DFT results

According to DFT (r2SCAN), Ba3Cr2S6 in R-3c (at 600 K) has a κ_L along a of 0.94 W/(m K), a κ_L along b of 0.94 W/(m K) and a phonon thermal conductivity parallel to c of 1.6 W/(m K).

At the DFT (r2SCAN) level, SrMn2P2 in I4/mmm (at 600 K) shows a median heat-carrier speed in the most thermally conductive direction of 1.9 km/s and a median lifetime of heat-carrying phonons along the direction of highest thermal conductivity of 2.6 ps.